Calculated properties

DFT-PBEsol run on Hf4VN3 in P63/mmc, no. 194 finished: volumetric mass density = 12.72 g/cm3, mean nearest-neighbour (NN) spacing = 2.312 angstrom, length of lattice vector a = 3.151 angstrom, lattice constant c = 24.51 angstrom, ⟨d⟩ from the V site to its 12 NNs = 2.999 angstrom
DFT-PBE run on Sr6SiGeO2 in Pmma, no. 51, biaxial ε_∥ = +1.6%, (001) plane (remark: doubtful: the gap is so narrow that the bands may be inverted) finished: CBM effective mass = 0.11 mₑ
DFT-PBE run on LaTiTaO6 in Pna21, no. 33, biaxial ε_∥ = -0.75%, (001) plane finished: volume = 12.7 Å3/atom
DFT (LDA) run on CdHgSSe in R3m, no. 160 finished: length of lattice vector a = 4.191 angstrom, lattice constant c = 20.56 angstrom, volumetric mass density = 6.755 g/cm3, mean nearest-neighbour (NN) spacing = 2.545 angstrom